DFT results

r²SCAN+rVV10 shifted to the HSE06 gap predicts that C2H10N2O6P2Zn2 (space group P21/c) has a refractive index at 589 nm at 17° to the c axis of 1.59, an index of refraction at 46° to the a-axis for a wavelength of 589 nm of 1.61 and a real part of the refractive index for E ∥ b at 589 nm of 1.61.

DFT-r2SCAN predicts that NiPt2Zn (space group I4/mmm, no. 139) has a formation energy of -0.4 eV/atom.

DFT-r2SCAN predicts that CaLa2ZrO6 (space group R-3, no. 148) has an elastic stiffness constant C11 of 226 GPa, an elastic stiffness constant C12 of 101 GPa, an elastic stiffness constant C13 of 42.1 GPa, an elastic stiffness constant C33 of 149 GPa, an elastic stiffness constant C44 of 49.8 GPa and an elastic stiffness constant C14 of 1.5 GPa.

DFT-r2SCAN predicts that LaRuAl4Si2 (space group P4/mmm) has a smallest silicon–silicon separation d_min of 2.33 Å, a nearest-neighbour Ru–Al distance of 2.50 Å and a nearest-neighbour La–Si distance of 3.20 Å.